hafnium tungsten boride (HfWB2) [#38] by WC → electronic density of states near the Fermi level (within about 0.2 eV) 0.173 states/eV per atom, Fermi-surface average of vF 5.039 10⁵ m/s
Cd3BeTe3Se [#160] by GGA-PBEsol → calculated direct gap Eg,dir 1.046 eV
InSnF5 [Immm], -1.5% biaxial strain in the (001) plane by SevenNet-0 (machine-learned potential) → strain energy per atom 3.768 meV per atom, average of the two in-plane principal stresses (tension taken as positive) -1.993 GPa
Rh7Ga [Fm-3m] by GGA-PBEsol → longitudinal wave speed cL in a polycrystal 6.163 km s⁻¹, transverse sound velocity vt of the polycrystalline aggregate 3.402 km s⁻¹, Debye temperature (elastic) 473.8 K
Cs2GeCl5Br [#107], [110] axis strained uniaxially by +1.6% by PET-OMat-S (machine-learned potential) → softest optical mode frequency at q = 0 (negative if unstable) 34.79 cm^-1
W-Ga compound WGa2 [#63] by HSE → average volume per atom 15 Å³/atom
ZrKNO5 [#15] by DFT-LDA (remark: doubtful: it includes the strain energy of another functional's geometry) → E_f -1.9 eV per atom
Ag2Sr2AsPO8 [#38], [010] axis strained uniaxially by -2% by DD-RSH-CAM (remark: doubtful: the differences between the cells may be largely numerical noise or rounding) → calculated band gap Eg 5.5 eV